Computed values

| Compound | System | Theory | Remark | Result |
|---|---|---|---|---|
| a-InGaZnO (In:Ga:Zn = 2:1:2) | Zn atom (neighbours O at 1.92, 2.00 and 2.02 Å; H at 1.63 Å; nearest metal In at 3.05 Å; 1.63 Å from the defect) at an O vacancy holding one H (charge +1; as H on metal; the missing O was bonded to 3 In and 1 Zn; nearest metals In at 1.8 Å, Zn at 2.0 Å, In at 2.2 Å, Ga at 3.5 Å and Zn at 3.7 Å) | LAK ΔSCF on r²SCAN geometries | not checked against measurements; a learned potential made the glass; includes a lasting rearrangement of the glass; without the cell's charged background, about 0.2 eV higher per unit of positive charge | Zn 2p core-level binding energy shift relative to the Zn average in the defect-free film 0.21 eV |
| amorphous Ga-Zn-O with Ga:Zn = 2:1 | Zn atom (neighbours O at 1.91, 1.93, 1.99 and 2.05 Å; nearest metal Zn at 2.97 Å; 2.57 Å from the defect) at interstitial H (charge +1; as a hydroxyl; nearest metals Ga at 2.4 Å, Ga at 2.6 Å, Zn at 2.6 Å, Ga at 2.6 Å and Zn at 3.2 Å) | r²SCAN ΔSCF | not checked against measurements; a learned potential made the glass; without the cell's charged background, about 0.2 eV higher per unit of positive charge | Zn 2p core-level binding energy shift relative to the Zn average in the defect-free film -0.18 eV |
| amorphous In-Ga-Zn oxide (In:Ga:Zn = 3:2:1) | Zn atom (neighbours O at 1.90, 2.05 and 2.08 Å; H at 1.66 Å; nearest metal Zn at 2.81 Å; 1.66 Å from the defect) at an O vacancy holding one H (charge -1; as H on metal; the missing O was bonded to 1 In, 1 Ga and 1 Zn; nearest metals In at 1.9 Å, Ga at 2.0 Å, Zn at 2.4 Å, In at 2.5 Å and Ga at 3.0 Å) | LAK ΔSCF on r²SCAN geometries | not checked against measurements; a learned potential made the glass; it may ionize in a larger cell; metals trap two of the electrons, and in HSE06 such forms are almost never as stable as charge +1; includes a lasting rearrangement of the glass; without the cell's charged background, about 0.2 eV higher per unit of positive charge | Zn 2p core-level binding energy shift relative to the Zn average in the defect-free film 0.43 eV |
| amorphous Ga-Zn-O with Ga:Zn = 1:1 | Zn atom (with a share of the trapped electrons; neighbours O at 1.85 and 2.33 Å; nearest metal Ga at 2.40 Å; 2.17 Å from the defect) at an O vacancy holding one H (charge -1; as H on metal; the missing O was bonded to 2 Ga and 1 Zn; nearest metals Ga at 1.7 Å, Ga at 2.0 Å, Zn at 2.2 Å, Ga at 3.6 Å and Ga at 3.6 Å) | r²SCAN ΔSCF | not checked against measurements; a learned potential made the glass; metals trap two of the electrons; without the cell's charged background, about 0.2 eV higher per unit of positive charge | Zn 2p core-level binding energy shift relative to the Zn average in the defect-free film 0.38 eV |
| amorphous Ga-Zn oxide (Ga:Zn = 1:5) | Zn atom (neighbours O at 1.96, 1.96, 2.00 and 2.17 Å; nearest metal Zn at 2.77 Å), defect-free, quenched sample 7 | LAK ΔSCF on r²SCAN geometries | not checked against measurements; a learned potential made the glass | Zn 2p core-level binding energy shift relative to the Zn average in the defect-free film 0.07 eV |
| amorphous In-Zn-O with In:Zn = 2:1 | Zn atom (with a share of the trapped electrons; neighbours O at 1.89, 1.90 and 2.01 Å; nearest metal In at 2.73 Å; 2.32 Å from the defect) at interstitial H (charge -1; as a hydroxyl; nearest metals Zn at 2.3 Å, Zn at 2.4 Å, Zn at 2.7 Å, In at 2.7 Å and In at 3.0 Å) | r²SCAN ΔSCF | not checked against measurements; a learned potential made the glass; it may ionize in a larger cell; metals trap two of the electrons, and in HSE06 such forms are almost never as stable as charge +1; without the cell's charged background, about 0.2 eV higher per unit of positive charge | Zn 2p core-level binding energy shift relative to the Zn average in the defect-free film -0.43 eV |
| zincblende ZnS | pair made of a zinc monovacancy and a zinc monovacancy, charge -2, atom: Zn with 3 S at 2.25 to 2.28 Å, 4.1 Å from the defect | PBEsol ΔSCF on r²SCAN geometries | such values missed their lab check, which had only other elements | Zn 2p core-level binding energy shift from the defect-free crystal 0.15 eV |
| a-Al$_{2}$O$_{3}$ on a-InGaZn$_{4}$O$_{7}$ | Zn atom (bonded to 3 O at 2.00 to 2.05 Å and 1 Zn at 2.78 Å; 1.7 Å from the defect's centre; 1.4 Å into the amorphous InGaZn4O7 from the interface) at an O vacancy (charge 0; 2.2 Å into the amorphous InGaZn4O7 from the interface) in a stack | HSE06 ΔSCF | atoms' shifts narrowly missed their lab check; one small model of the interface | Zn 2p chemical shift from the average binding energy in the bulk-like region of the amorphous InGaZn$_{4}$O$_{7}$ in the absence of the defect 0.41 eV |
| melt-quenched amorphous InGaZnO$_{4}$ (quench rate 3 K/ps) | Zn atom (with a share of the trapped electrons; neighbours O at 2.01, 2.07 and 2.07 Å; nearest metal Ga at 2.40 Å; 1.41 Å from the defect) at an O vacancy with one H 3.6 Å away (charge -1; as H on metal; the missing O was bonded to 2 In and 1 Zn; the metals nearest to the vacant site are Zn at 1.4 Å, Ga at 1.5 Å, In at 2.4 Å, Zn at 2.9 Å and Zn at 3.5 Å) | r²SCAN ΔSCF | not checked against measurements; a learned potential made the glass; metals trap two of the electrons, and in HSE06 such forms are almost never as stable as charge +1; without the cell's charged background, about 0.2 eV higher per unit of positive charge | Zn 2p core-level binding energy shift relative to the Zn average in the defect-free film 0.07 eV |
| a-InGaZnO (In:Ga:Zn = 5:1:3) | Zn atom (neighbours O at 1.88, 1.89 and 2.02 Å; nearest metal Zn at 2.97 Å; 2.39 Å from the defect) at an O vacancy (charge +2; the missing O was bonded to 2 In and 2 Zn; nearest metals Zn at 2.4 Å, In at 2.6 Å, Zn at 2.6 Å, In at 2.7 Å and In at 3.3 Å) | HSE06 ΔSCF on r²SCAN geometries | not checked against measurements; a learned potential made the glass; includes a lasting rearrangement of the glass; without the cell's charged background, about 0.2 eV higher per unit of positive charge | Zn 2p core-level binding energy shift relative to the Zn average in the defect-free film 0.98 eV |
| amorphous In-Ga-Zn oxide (In:Ga:Zn = 5:1:6) | Zn atom (with a share of the trapped electrons; neighbours O at 1.97, 2.01 and 2.16 Å; nearest metal In at 2.71 Å; 1.57 Å from the defect) at an O vacancy (charge 0; the missing O was bonded to 3 In and 1 Zn; nearest metals Zn at 1.6 Å, In at 2.1 Å, In at 2.3 Å, In at 2.8 Å and In at 2.9 Å) | r²SCAN ΔSCF | not checked against measurements; a learned potential made the glass | Zn 2p core-level binding energy shift relative to the Zn average in the defect-free film 0.33 eV |
| a-InGaZnO (In:Ga:Zn = 2:3:1) | Zn atom (neighbours O at 1.96, 1.97 and 2.06 Å; H at 1.82 Å; nearest metal Ga at 2.97 Å; 1.82 Å from the defect) at an O vacancy with one H 2.5 Å away (charge -1; as H on metal; the missing O was bonded to 2 In, 1 Ga and 1 Zn; the metals nearest to the vacant site are In at 1.6 Å, Ga at 1.7 Å, Zn at 2.3 Å, In at 2.6 Å and In at 3.5 Å) | r²SCAN ΔSCF | not checked against measurements; a learned potential made the glass; metals trap two of the electrons, and in HSE06 such forms are almost never as stable as charge +1; without the cell's charged background, about 0.2 eV higher per unit of positive charge | Zn 2p core-level binding energy shift relative to the Zn average in the defect-free film 0.30 eV |
| amorphous In-Zn-O with In:Zn = 1:5 | Zn atom (with a share of the trapped electrons; neighbours O at 1.96 and 2.02 Å; H at 1.76 Å; nearest metal Zn at 2.51 Å; 1.71 Å from the defect) at an O vacancy with one H 2.7 Å away (charge -1; as H on metal; the missing O was bonded to 4 Zn; the metals nearest to the vacant site are Zn at 1.6 Å, Zn at 1.7 Å, Zn at 1.7 Å, Zn at 2.8 Å and Zn at 3.1 Å) | HSE06 ΔSCF on r²SCAN geometries | not checked against measurements; a learned potential made the glass; metals trap two of the electrons, and in HSE06 such forms are almost never as stable as charge +1; without the cell's charged background, about 0.2 eV higher per unit of positive charge | Zn 2p core-level binding energy shift relative to the Zn average in the defect-free film 0.43 eV |
| amorphous In-Zn-O with In:Zn = 1:1 | Zn atom (with a share of the trapped electrons; neighbours O at 1.98, 2.02 and 2.10 Å; nearest metal In at 2.72 Å; 4.08 Å from the defect) at interstitial H (charge -1; as a hydroxyl; nearest metals Zn at 2.5 Å, Zn at 2.6 Å, Zn at 2.7 Å, In at 2.9 Å and Zn at 3.2 Å) | HSE06 ΔSCF on r²SCAN geometries | not checked against measurements; a learned potential made the glass; it may ionize in a larger cell; metals trap two of the electrons, and in HSE06 such forms are almost never as stable as charge +1; without the cell's charged background, about 0.2 eV higher per unit of positive charge | Zn 2p core-level binding energy shift relative to the Zn average in the defect-free film -0.31 eV |
| a-Al$_{2}$O$_{3}$ on a-InGaZnO$_{4}$ | Zn atom (bonded to 4 O at 1.96 to 2.07 Å; 2.4 Å from the defect's centre; 6.9 Å into the amorphous InGaZnO4 from the interface) at an O vacancy with added F (charge +1; 6.0 Å into the amorphous InGaZnO4 from the interface) in a stack | HSE06 ΔSCF | atoms' shifts narrowly missed their lab check; one small model of the interface; includes a wider rearrangement of the stack | Zn 2p chemical shift relative to the same atom in the absence of the defect 0.24 eV |
| a-InGaZnO (In:Ga:Zn = 1:3:2) | nearest metal to an H on metal at interstitial H (charge -1) | HSE06 ΔSCF on r²SCAN geometries | not checked against measurements; a learned potential made the glass; without the cell's charged background, about 0.2 eV higher per unit of positive charge; some sites aren't minima in HSE06; some sites include a lasting rearrangement of the glass; most sites probably have a lower form | ΔE$_{B}$(Zn 2p) relative to the Zn average in the defect-free film (mean of 14 sites where the atom is Zn) -0.06 eV; Zn 2p XPS binding-energy shift from the element's average in the defect-free film (lowest of 14 sites occupied by Zn) -0.43 eV; Zn 2p core-level binding energy shift relative to the Zn average in the defect-free film (maximum over 14 sites where the atom is Zn) 0.29 eV; mean Zn 2p binding-energy shift of the 11 sites coordinated by 3 O and 1 H, referenced to the mean for Zn in the defect-free film 0.00 eV; mean Zn 2p binding-energy shift of the 3 sites coordinated by 4 O and 1 H, referenced to the mean for Zn in the defect-free film -0.28 eV |